Crystal; Symmetry; Method; Wavelength at the reflectance minimum [nm]; R at the reflectance dip [%]
Dy4Co3Ga16; P4/mmm; DFT-r2SCAN; 570; 57